DFT results

formula, symmetry, theory, result
Ge2TeI2, P-3m1, G0W0 with spin-orbit coupling, calculated energy gap 1.53 eV
CaGaAlAs2, R3m, r2SCAN+rVV10, calculated energy gap 0.44 eV
Li2CoRhS4, P2/m, DFT-r2SCAN, calculated energy gap 0.93 eV
MgHSCl, Pmn2_1, DFT-r2SCAN, calculated minimum direct band gap 4.46 eV